Simulation summary

Ir2 cluster adsorbed on monolayer MoSe2, lowest-energy structure found, unreacted with the surface by r²SCAN+rVV10 (remark: this method missed its lab check; rests on an intact structure that is metastable against reacting with the surface; the program warned about an electronic state) -> energy gain per atom on clustering of isolated adatoms (positive if clustering is favorable) 0.45 eV, single-atom removal energy, referenced to an isolated adatom on the surface 0.90 eV, per-atom energy with the bulk metal as zero 4.24 eV, per-atom atomization energy of the supported cluster, to free atoms and the bare surface 3.34 eV
Ni_6 on O-terminated TiN(111), O filling every site of the next N layer, lowest-energy structure found, unreacted with the surface by r²SCAN+rVV10 (remark: this method missed its lab check; an idealized termination) -> energy gain per atom on clustering of isolated adatoms (positive if clustering is favorable) 0.66 eV, single-atom removal energy, referenced to an isolated adatom on the surface 0.88 eV, per-atom energy with the bulk metal as zero 1.67 eV, per-atom atomization energy of the supported cluster, to free atoms and the bare surface 3.18 eV, reaction energy for dissociation into adsorbed fragments of 3 and 3 atoms 1.11 eV
a 4-atom Rh cluster on bare cubic TaN(100), distorted, lowest form found, unreacted with the surface by RPBE (remark: the same calculation in r2SCAN+rVV10 missed its lab check; a soft, vacancy-free slab, unlike the real crystal) -> energy gain per atom on clustering of isolated adatoms (positive if clustering is favorable) 0.41 eV, per-atom energy with the bulk metal as zero 0.73 eV, per-atom atomization energy of the supported cluster, to free atoms and the bare surface 4.25 eV
2-atom W cluster on Ge(100)-(2×1):H with one H on each dimer atom, best structure found, including reacted configurations by HSE06+D3(BJ)//r²SCAN+rVV10 (remark: the same calculation in r2SCAN+rVV10 missed its lab check; it reacts with the surface, and a lower structure may well be missing) -> energy gain per atom on clustering of isolated adatoms (positive if clustering is favorable) 1.41 eV, per-atom atomization energy of the supported cluster, to free atoms and the bare surface 5.52 eV
Ni cluster with 6 atoms on Ti(0001), lowest-energy structure found, unreacted with the surface by PBEsol (remark: the same calculation in r2SCAN+rVV10 missed its lab check; a larger cell may hold a lower, longer shape; the program warned about an electronic state; the slab's magnetism may be an artefact) -> energy gain per atom on clustering of isolated adatoms (positive if clustering is favorable) 0.18 eV, single-atom removal energy, referenced to an isolated adatom on the surface 0.24 eV, per-atom energy with the bulk metal as zero -0.32 eV, per-atom atomization energy of the supported cluster, to free atoms and the bare surface 5.78 eV, reaction energy for dissociation into adsorbed fragments of 4 and 2 atoms 0.37 eV, reaction energy for dissociation into adsorbed fragments of 3 and 3 atoms 0.37 eV
6-atom Mo nanocluster on the (101) face of α-cristobalite SiO2 carrying 2.4 Me3SiO groups/nm² and 2.4 OH groups/nm², lowest-energy structure found, unreacted with the surface by PBEsol (remark: the same calculation in r2SCAN+rVV10 missed its lab check; an atom lies within the surface; may include a change of the surface itself; includes the cost of raising sunken adatoms to the surface; rests on an intact structure that is metastable against reacting with the surface) -> energy gain per atom on clustering of isolated adatoms (positive if clustering is favorable) 3.89 eV, single-atom removal energy, referenced to an isolated adatom on the surface 5.15 eV
2-atom Ru cluster on Si(100)-(2×1):H with one H on each dimer atom, best structure found, including reacted configurations by r²SCAN+rVV10 (remark: this method missed its lab check; an atom lies within the surface; it reacts with the surface, and a lower structure may well be missing) -> energy gain per atom on clustering of isolated adatoms (positive if clustering is favorable) 0.34 eV, per-atom energy with the bulk metal as zero 1.80 eV, per-atom atomization energy of the supported cluster, to free atoms and the bare surface 4.87 eV
a 3-atom Sn cluster on graphene, lowest form found, unreacted with the surface by r²SCAN+rVV10 (remark: this method missed its lab check) -> energy gain per atom on clustering of isolated adatoms (positive if clustering is favorable) 1.58 eV, single-atom removal energy, referenced to an isolated adatom on the surface 2.71 eV, per-atom atomization energy of the supported cluster, to free atoms and the bare surface 2.04 eV
a 3-atom Mo cluster on W(110), lowest form found, unreacted with the surface by RPBE (remark: the same calculation in r2SCAN+rVV10 missed its lab check) -> energy gain per atom on clustering of isolated adatoms (positive if clustering is favorable) 0.13 eV, single-atom removal energy, referenced to an isolated adatom on the surface 0.25 eV, per-atom energy with the bulk metal as zero 0.47 eV, per-atom atomization energy of the supported cluster, to free atoms and the bare surface 5.18 eV
a 3-atom Al cluster on bare tetragonal W2N(001), of the β-Mo2N type, lowest form found, unreacted with the surface by RPBE (remark: the same calculation in r2SCAN+rVV10 missed its lab check; the surface is metastable, as it has a lower form) -> energy gain per atom on clustering of isolated adatoms (positive if clustering is favorable) 0.04 eV, single-atom removal energy, referenced to an isolated adatom on the surface 0.30 eV, per-atom energy with the bulk metal as zero -0.51 eV, per-atom atomization energy of the supported cluster, to free atoms and the bare surface 3.67 eV
cluster of 3 copper atoms on adsorbate-free CoSi2(111) whose surface is a Si-Co-Si trilayer, lowest-energy structure found, unreacted with the surface by RPBE (remark: the same calculation in r2SCAN+rVV10 missed its lab check) -> energy gain per atom on clustering of isolated adatoms (positive if clustering is favorable) -0.44 eV, per-atom energy with the bulk metal as zero -0.16 eV, per-atom atomization energy of the supported cluster, to free atoms and the bare surface 3.20 eV
Ru cluster with 5 atoms on Pt(111), lowest-energy structure found, unreacted with the surface by RPBE (remark: the same calculation in r2SCAN+rVV10 missed its lab check) -> energy gain per atom on clustering of isolated adatoms (positive if clustering is favorable) 0.62 eV, single-atom removal energy, referenced to an isolated adatom on the surface 0.79 eV, per-atom energy with the bulk metal as zero 1.29 eV, per-atom atomization energy of the supported cluster, to free atoms and the bare surface 4.69 eV, reaction energy for dissociation into adsorbed fragments of 3 and 2 atoms 1.32 eV
Ir cluster with 6 atoms on Cu(111), lowest-energy structure found, unreacted with the surface by PBEsol (remark: the same calculation in r2SCAN+rVV10 missed its lab check; a larger cell may hold a lower, longer shape) -> energy gain per atom on clustering of isolated adatoms (positive if clustering is favorable) 1.81 eV, single-atom removal energy, referenced to an isolated adatom on the surface 2.94 eV, per-atom energy with the bulk metal as zero 1.67 eV, per-atom atomization energy of the supported cluster, to free atoms and the bare surface 6.71 eV, reaction energy for dissociation into adsorbed fragments of 4 and 2 atoms 3.34 eV, reaction energy for dissociation into adsorbed fragments of 3 and 3 atoms 3.90 eV
Au cluster with 4 atoms on Ag(111), lowest-energy structure found, unreacted with the surface by r²SCAN+rVV10 (remark: this method missed its lab check; a larger cell may hold a lower, longer shape) -> energy gain per atom on clustering of isolated adatoms (positive if clustering is favorable) 0.21 eV, single-atom removal energy, referenced to an isolated adatom on the surface 0.33 eV, per-atom energy with the bulk metal as zero 0.51 eV, per-atom atomization energy of the supported cluster, to free atoms and the bare surface 3.31 eV, reaction energy for dissociation into adsorbed fragments of 2 and 2 atoms 0.57 eV
Mo_3 on clean rutile TiO2(110), lowest-energy structure found, unreacted with the surface by rev-vdW-DF2 (remark: the same calculation in r2SCAN+rVV10 missed its lab check; depends on the slab's thickness) -> energy gain per atom on clustering of isolated adatoms (positive if clustering is favorable) 1.28 eV, single-atom removal energy, referenced to an isolated adatom on the surface 2.01 eV, per-atom energy with the bulk metal as zero 2.44 eV, per-atom atomization energy of the supported cluster, to free atoms and the bare surface 4.32 eV
5-atom ruthenium nucleus on the clean AlN(10-10) surface, lowest-energy structure found, unreacted with the surface by r²SCAN+rVV10 (remark: this method missed its lab check; a larger cell may hold a lower, longer shape) -> energy gain per atom on clustering of isolated adatoms (positive if clustering is favorable) 1.51 eV, single-atom removal energy, referenced to an isolated adatom on the surface 2.16 eV, per-atom energy with the bulk metal as zero 2.13 eV, per-atom atomization energy of the supported cluster, to free atoms and the bare surface 4.54 eV, reaction energy for dissociation into adsorbed fragments of 3 and 2 atoms 2.20 eV
Ti5 cluster adsorbed on monolayer MoS2, lowest-energy structure found, unreacted with the surface by rev-vdW-DF2 (remark: the same calculation in r2SCAN+rVV10 missed its lab check; rests on an intact structure that is metastable against reacting with the surface) -> energy gain per atom on clustering of isolated adatoms (positive if clustering is favorable) 1.34 eV, single-atom removal energy, referenced to an isolated adatom on the surface 1.78 eV, per-atom energy with the bulk metal as zero 1.32 eV, per-atom atomization energy of the supported cluster, to free atoms and the bare surface 4.06 eV, reaction energy for dissociation into adsorbed fragments of 3 and 2 atoms 1.29 eV
Au_n cluster (n = 4) adsorbed on a 1T-phase HfS2 monolayer, lowest-energy structure found, unreacted with the surface by r²SCAN+rVV10 (remark: this method missed its lab check; rests on an intact structure that is metastable against reacting with the surface) -> energy gain per atom on clustering of isolated adatoms (positive if clustering is favorable) 1.09 eV, single-atom removal energy, referenced to an isolated adatom on the surface 1.36 eV
6-atom rhodium nucleus on the clean GaN(10-10) surface, lowest-energy structure found, unreacted with the surface by HSE06+D3(BJ)//r²SCAN+rVV10 (remark: the same calculation in r2SCAN+rVV10 missed its lab check; a larger cell may hold a lower, longer shape; the flat form isn't level) -> energy gain per atom on clustering of isolated adatoms (positive if clustering is favorable) 0.87 eV, per-atom atomization energy of the supported cluster, to free atoms and the bare surface 3.72 eV, reaction energy for dissociation into adsorbed fragments of 4 and 2 atoms 1.45 eV
Mo_3 cluster on β-Si3N4(10-10) with 4.5 NH2 and 4.5 NH groups per nm², lowest-energy structure found, unreacted with the surface by rev-vdW-DF2 (remark: the same calculation in r2SCAN+rVV10 missed its lab check; may include a change of the surface itself; rests on an intact structure that is metastable against reacting with the surface; the program warned about an electronic state) -> energy gain per atom on clustering of isolated adatoms (positive if clustering is favorable) 2.60 eV, single-atom removal energy, referenced to an isolated adatom on the surface 3.10 eV, per-atom energy with the bulk metal as zero 3.43 eV, per-atom atomization energy of the supported cluster, to free atoms and the bare surface 3.33 eV
2-atom Rh nanocluster on Ru(0001) with O occupying 25% of the hcp hollows in a (2×2) superstructure, lowest-energy structure found, unreacted with the surface by PBEsol (remark: the same calculation in r2SCAN+rVV10 missed its lab check) -> energy gain per atom on clustering of isolated adatoms (positive if clustering is favorable) 0.34 eV, single-atom removal energy, referenced to an isolated adatom on the surface 0.68 eV, per-atom energy with the bulk metal as zero 1.47 eV, per-atom atomization energy of the supported cluster, to free atoms and the bare surface 5.21 eV
3-atom Ir cluster on clean beta-phase Mo2N(001), lowest-energy structure found, unreacted with the surface by PBEsol (remark: the same calculation in r2SCAN+rVV10 missed its lab check; rests on an intact structure that is metastable against reacting with the surface) -> energy gain per atom on clustering of isolated adatoms (positive if clustering is favorable) 0.01 eV, single-atom removal energy, referenced to an isolated adatom on the surface 0.70 eV, per-atom energy with the bulk metal as zero 1.15 eV, per-atom atomization energy of the supported cluster, to free atoms and the bare surface 7.22 eV
3-atom copper nucleus on the clean NiAl(110) surface, lowest-energy structure found, unreacted with the surface by RPBE (remark: the same calculation in r2SCAN+rVV10 missed its lab check) -> energy gain per atom on clustering of isolated adatoms (positive if clustering is favorable) 0.09 eV, single-atom removal energy, referenced to an isolated adatom on the surface 0.16 eV, per-atom energy with the bulk metal as zero 0.36 eV, per-atom atomization energy of the supported cluster, to free atoms and the bare surface 2.67 eV
Ru_2/α-MoO3(010) (clean surface), lowest-energy structure found, unreacted with the surface by PBEsol (remark: the same calculation in r2SCAN+rVV10 missed its lab check) -> energy gain per atom on clustering of isolated adatoms (positive if clustering is favorable) 0.75 eV, single-atom removal energy, referenced to an isolated adatom on the surface 1.50 eV, per-atom energy with the bulk metal as zero 2.25 eV, per-atom atomization energy of the supported cluster, to free atoms and the bare surface 5.52 eV
Co_n cluster (n = 2) adsorbed on a 1T-phase PtSe2 monolayer, lowest-energy structure found, unreacted with the surface by r²SCAN+rVV10 (remark: this method missed its lab check; rests on an intact structure that is metastable against reacting with the surface) -> energy gain per atom on clustering of isolated adatoms (positive if clustering is favorable) 0.09 eV, single-atom removal energy, referenced to an isolated adatom on the surface 0.19 eV, per-atom atomization energy of the supported cluster, to free atoms and the bare surface 2.44 eV
Mo cluster with 2 atoms on Rh(111), lowest-energy structure found, unreacted with the surface by PBEsol (remark: the same calculation in r2SCAN+rVV10 missed its lab check) -> energy gain per atom on clustering of isolated adatoms (positive if clustering is favorable) 0.01 eV, single-atom removal energy, referenced to an isolated adatom on the surface 0.01 eV, per-atom energy with the bulk metal as zero 1.45 eV, per-atom atomization energy of the supported cluster, to free atoms and the bare surface 5.67 eV
cluster of 3 Al atoms on the clean W termination of WC(0001), lowest-energy structure found, unreacted with the surface by PBEsol (remark: the same calculation in r2SCAN+rVV10 missed its lab check) -> energy gain per atom on clustering of isolated adatoms (positive if clustering is favorable) 0.87 eV, single-atom removal energy, referenced to an isolated adatom on the surface 1.65 eV, per-atom energy with the bulk metal as zero -0.49 eV, per-atom atomization energy of the supported cluster, to free atoms and the bare surface 4.30 eV
5-atom cobalt nucleus on the clean ZrN(100) surface, lowest-energy structure found, unreacted with the surface by r²SCAN+rVV10 (remark: this method missed its lab check) -> energy gain per atom on clustering of isolated adatoms (positive if clustering is favorable) 0.84 eV, single-atom removal energy, referenced to an isolated adatom on the surface 1.57 eV, per-atom atomization energy of the supported cluster, to free atoms and the bare surface 3.79 eV, reaction energy for dissociation into adsorbed fragments of 3 and 2 atoms 1.98 eV
a 2-atom Co cluster on Ta(110), lowest form found, unreacted with the surface by RPBE (remark: the same calculation in r2SCAN+rVV10 missed its lab check; its magnetic state differs between methods) -> energy gain per atom on clustering of isolated adatoms (positive if clustering is favorable) -0.05 eV, single-atom removal energy, referenced to an isolated adatom on the surface -0.11 eV, per-atom energy with the bulk metal as zero 0.03 eV, per-atom atomization energy of the supported cluster, to free atoms and the bare surface 4.32 eV
a 2-atom Rh cluster on fluorinated α-Al2O3(0001), with 15.3 bridging F per nm², lowest form found, unreacted with the surface by HSE06+D3(BJ)//r²SCAN+rVV10 (remark: the same calculation in r2SCAN+rVV10 missed its lab check; the flat form isn't level) -> energy gain per atom on clustering of isolated adatoms (positive if clustering is favorable) 0.77 eV, single-atom removal energy, referenced to an isolated adatom on the surface 1.54 eV, per-atom atomization energy of the supported cluster, to free atoms and the bare surface 1.12 eV
2-atom aluminum nucleus on the clean MgO(100) surface, lowest-energy structure found, unreacted with the surface by PBEsol (remark: the same calculation in r2SCAN+rVV10 missed its lab check) -> energy gain per atom on clustering of isolated adatoms (positive if clustering is favorable) 0.69 eV, single-atom removal energy, referenced to an isolated adatom on the surface 1.39 eV, per-atom energy with the bulk metal as zero 1.71 eV, per-atom atomization energy of the supported cluster, to free atoms and the bare surface 2.10 eV
a 4-atom Pt cluster on monolayer h-BN, lowest form found, unreacted with the surface by rev-vdW-DF2 (remark: the same calculation in r2SCAN+rVV10 missed its lab check; a much lower form may have been missed) -> energy gain per atom on clustering of isolated adatoms (positive if clustering is favorable) 1.61 eV, single-atom removal energy, referenced to an isolated adatom on the surface 2.41 eV, per-atom energy with the bulk metal as zero 2.49 eV, reaction energy for dissociation into adsorbed fragments of 2 and 2 atoms 3.62 eV